{"formula": "In2Ga2PSb2As", "sg": "P1", "xc": "GGA-PBE", "volume [Å³/atom]": 28.7}
{"formula": "Ag3 Br4 Cu1", "sg": "P-43m", "xc": "vdW-DF-cx", "volume [Å³/atom]": 28.1}